Simulation summary

an isolated slab with 6 metal-atom layers built from bulk P21/c ZrO2 in the (111) orientation (Al-doped in the first subsurface cation layer, 2 Al on Zr sites and 1 oxygen vacancy per 49 Å², unpassivated) was studied in PBEsol on r2SCAN+rVV10 geometries (remark: not checked against measurements), where its solution energy (taking up corundum and giving off monoclinic ZrO2) equals 1.062 eV per Al and its change on doping in the vacuum-level step (face near the dopants minus far face) equals -0.15 eV.